DFT results

We ran DFT (PBEsol) on hexagonal Ag2Sn3 (P63/mmc) and found that its formation enthalpy is -0.01 eV atom⁻¹.